Computed values

A neutral vacancy on the Cu sublattice (VCu) in rhombohedral Sr3Rh2Cu (space group R-3c) (24-atom cell) was studied in r2SCAN, where its density of electronic states g(E) within roughly 0.4 eV on either side of the Fermi level equals 0.617 states/eV per atom.